DFT results

According to DFT-r2SCAN, orthorhombic rubidium monofluorophosphate (Rb$_{2}$PO$_{3}$F) (#62) has a bulk-to-shear modulus ratio of 2.50, a longitudinal sound velocity v$_{L}$ of 3.58 km s⁻¹, a shear wave velocity of 1.83 km s⁻¹, an average acoustic velocity of 2.05 km s⁻¹, a Debye temperature T$_{D}$ of 232 K and a minimum lattice thermal conductivity of 0.58 W/m-K.
At the DFT-r2SCAN level, rhombohedral ZnCuPdLa (#160) (remark: metallic, and in good metals electrons carry most of the heat) shows a bulk-to-shear modulus ratio of 2.87, a longitudinal sound velocity v$_{L}$ of 3.89 km s⁻¹, a shear wave velocity of 1.90 km s⁻¹, an average acoustic velocity of 2.13 km s⁻¹, a Debye temperature T$_{D}$ of 234 K and a minimum lattice thermal conductivity of 0.58 W/m-K.
According to r2SCAN+rVV10, triclinic C$_{23}$H$_{32}$O$_{6}$ (#1) has a bulk-to-shear modulus ratio of 2.90, a longitudinal sound velocity v$_{L}$ of 4.15 km s⁻¹, a shear wave velocity of 2.02 km s⁻¹, an average acoustic velocity of 2.27 km s⁻¹, a Debye temperature T$_{D}$ of 339 K and a minimum lattice thermal conductivity of 1.1 W/m-K.
At the DFT-r2SCAN level, hexagonal Al$_{3}$Ca (#194) (remark: metallic, and in good metals electrons carry most of the heat) shows a bulk-to-shear modulus ratio of 1.71, a longitudinal sound velocity v$_{L}$ of 6.76 km s⁻¹, a shear wave velocity of 3.87 km s⁻¹, an average acoustic velocity of 4.30 km s⁻¹, a Debye temperature T$_{D}$ of 470 K and a minimum lattice thermal conductivity of 1.1 W/m-K.
At the DFT-r2SCAN level, monoclinic PtLaCaGe$_{2}$ (#12) (remark: metallic, and in good metals electrons carry most of the heat) shows a bulk-to-shear modulus ratio of 1.92, a longitudinal sound velocity v$_{L}$ of 4.17 km s⁻¹, a shear wave velocity of 2.31 km s⁻¹, an average acoustic velocity of 2.57 km s⁻¹, a Debye temperature T$_{D}$ of 267 K and a minimum lattice thermal conductivity of 0.59 W/m-K.
At the DFT-r2SCAN level, rhombohedral Al$_{5}$Y$_{9}$S$_{21}$ (#146) shows a bulk-to-shear modulus ratio of 1.77, a longitudinal sound velocity v$_{L}$ of 5.67 km s⁻¹, a shear wave velocity of 3.22 km s⁻¹, an average acoustic velocity of 3.58 km s⁻¹, a Debye temperature T$_{D}$ of 386 K and a minimum lattice thermal conductivity of 0.88 W/m-K.
At the r2SCAN+U level, MgFe3Cr8O16 (P-4m2) shows a bulk-to-shear modulus ratio of 2.73, a longitudinal sound velocity v$_{L}$ of 7.65 km s⁻¹, a shear wave velocity of 3.79 km s⁻¹, an average acoustic velocity of 4.26 km s⁻¹, a Debye temperature T$_{D}$ of 578 K and a minimum lattice thermal conductivity of 1.8 W/m-K.
At the DFT-r2SCAN level, Y2PdPt3Ge4 (P-4m2) (remark: metallic, and in good metals electrons carry most of the heat) shows a bulk-to-shear modulus ratio of 4.44, a longitudinal sound velocity v$_{L}$ of 4.20 km s⁻¹, a shear wave velocity of 1.75 km s⁻¹, an average acoustic velocity of 1.98 km s⁻¹, a Debye temperature T$_{D}$ of 223 K and a minimum lattice thermal conductivity of 0.61 W/m-K.
At the DFT-r2SCAN level, trigonal AlPtPdY (#164) (remark: metallic, and in good metals electrons carry most of the heat) shows a bulk-to-shear modulus ratio of 2.78, a longitudinal sound velocity v$_{L}$ of 4.43 km s⁻¹, a shear wave velocity of 2.18 km s⁻¹, an average acoustic velocity of 2.45 km s⁻¹, a Debye temperature T$_{D}$ of 275 K and a minimum lattice thermal conductivity of 0.70 W/m-K.
According to DFT-r2SCAN, hexagonal Ti$_{3}$Mg$_{2}$O$_{8}$ (#186) has a bulk-to-shear modulus ratio of 2.19, a longitudinal sound velocity v$_{L}$ of 8.09 km s⁻¹, a shear wave velocity of 4.31 km s⁻¹, an average acoustic velocity of 4.81 km s⁻¹, a Debye temperature T$_{D}$ of 646 K and a minimum lattice thermal conductivity of 1.9 W/m-K.
According to r2SCAN+rVV10, trigonal Cd$_{2}$PbCl$_{6}$ (#162) has a bulk-to-shear modulus ratio of 3.39, a longitudinal sound velocity v$_{L}$ of 3.55 km s⁻¹, a shear wave velocity of 1.64 km s⁻¹, an average acoustic velocity of 1.84 km s⁻¹, a Debye temperature T$_{D}$ of 183 K and a minimum lattice thermal conductivity of 0.42 W/m-K.
At the DFT-r2SCAN level, tetragonal Ga$_{3}$Zn$_{4}$CuLa$_{2}$ (#115) (remark: metallic, and in good metals electrons carry most of the heat) shows a bulk-to-shear modulus ratio of 1.81, a longitudinal sound velocity v$_{L}$ of 4.50 km s⁻¹, a shear wave velocity of 2.54 km s⁻¹, an average acoustic velocity of 2.82 km s⁻¹, a Debye temperature T$_{D}$ of 314 K and a minimum lattice thermal conductivity of 0.74 W/m-K.